r2SCAN+rVV10 with HSE06 band edges predicts that a La_Ga center in La2CuGaSe5 [Cmc2_1] has a number of unpaired electrons in the +1 charge state of 1 and a number of unpaired electrons in the 0 charge state of 0.00.
r2SCAN with HSE06 band edges predicts that a V_Zr center in ordered Hf0.5Zr0.5O2 [P-1] has a number of unpaired electrons in the +4 charge state of 0.00, a number of unpaired electrons in the +3 charge state of 1, a number of unpaired electrons in the +1 charge state of 1, a number of unpaired electrons in the 0 charge state of 0.00, a number of unpaired electrons in the -1 charge state of 1 and a number of unpaired electrons in the -3 charge state of 1.
r2SCAN with HSE06 band edges predicts that a Mg_Ba center in melilite-type Ba2MgSi2O7 has a number of unpaired electrons in the +1 charge state of 1, a number of unpaired electrons in the 0 charge state of 0.00 and a number of unpaired electrons in the -1 charge state of 1.
r2SCAN with HSE06 band edges gives a Li_K center in K2LiAlP2 [Ibam] a number of unpaired electrons in the 0 charge state of 0.00 and a number of unpaired electrons in the -1 charge state of 1.
r2SCAN with HSE06 band edges gives a N_S center in AgCuCdSiS4 [I-4] (remark: further charges may be stable) a number of unpaired electrons in the 0 charge state of 1 and a number of unpaired electrons in the -1 charge state of 0.00.
r2SCAN with HSE06 band edges predicts that Mg vacancy in Sr2MgMoO6 [I4/m] (remark: further charges may be stable) has a number of unpaired electrons in the +4 charge state of 0.00, a number of unpaired electrons in the +3 charge state of 1, a number of unpaired electrons in the +2 charge state of 0.00 and a number of unpaired electrons in the -2 charge state of 0.00.
r2SCAN+rVV10 with HSE06 band edges predicts that a S_N center in C18H18Br2N2 [P2_1/c] (remark: Its formation energy is below zero at every Fermi level, so either the crystal takes up this defect in bulk, or a competing phase that would limit it isn't listed) has a number of unpaired electrons in the +1 charge state of 0.00, a number of unpaired electrons in the 0 charge state of 1 and a number of unpaired electrons in the -1 charge state of 0.00.
r2SCAN with HSE06 band edges predicts that a Cu_Ga center in ordered CuGa0.5Al0.5O2 [P-3m1] (remark: further charges may be stable) has a number of unpaired electrons in the 0 charge state of 2 and a number of unpaired electrons in the -1 charge state of 1.